compound; space group; system; functional; heat of formation [eV atom⁻¹]; lab value
copper cobalt oxide (Cu3Co9O16); P-4; -; r2SCAN+U; -1.08; -
Ti4In3B2; P4/mmm; -; r²SCAN; -0.17; -
normal spinel Mg2TiO4; Fd-3m; non-spin-polarized; r²SCAN; -3.16; Mg2TiO4 (Fd-3m): formation enthalpy = -3.2041 eV/atom (298 K)
Ni12Ga7GeAs4; Pm; -; r²SCAN; -0.32; -
Cu2TaO3; P-31m; -; r²SCAN; -1.66; -
YRuO4(O2)Cl; P2/m; -; r2SCAN+rVV10; -1.39; -
titanium germanide (Ti6Ge); P31m; -; r²SCAN; -0.23; -
Cu4(SO4)Te; P4/n; -; r2SCAN+rVV10; -0.72; -
ordoñezite (ZnSb2O6); -; -; r²SCAN; -1.60; -
CaBe(CO3)2; C2221; -; r²SCAN; -2.22; -
manganese iron tungsten oxide (Mn6Fe2W3O18); P1; -; r2SCAN+U; -2.07; -
hafnium titanium nitride (Hf2TiN4); P2/c; -; r²SCAN; -1.76; -
CuAlSn2 intermetallic; P2_1; -; r²SCAN; -0.06; -
MnCo2CuInSi; P4mm; -; r²SCAN; -0.17; -
Ni3Si4O10(O2)2; P-1; -; r2SCAN+U; -2.08; -
Fe2Ni2Ir intermetallic; I4/mmm; -; r²SCAN; -0.10; -
BaSe2S; P-42_1m; -; r2SCAN+rVV10; -1.24; -
C15b Laves phase MgCu4Sn; -; -; r²SCAN; -0.12; -
bismuth copper tin sulfide (BiCu3SnS4); P-42m; -; r2SCAN+rVV10; -0.17; -
AuScGeO5; P2_12_12_1; -; r²SCAN; -1.94; -
aluminum sulfide (Al2S3); I4_1/amd; -; r²SCAN; -1.24; Al2S3 (P61): formation enthalpy = -172.9 kcal/mol, or -1.5 eV/atom (298 K, combustion microbomb calorimetry)
FePdAl2; Fm-3m; -; r2SCAN+rVV10; -0.53; -
iron scandium ruthenium oxide (FeScRuO5); C2/m; -; r2SCAN+U; -2.20; -
yttrium ruthenium oxide (Y2RuO6); Pbca; -; r²SCAN; -2.61; -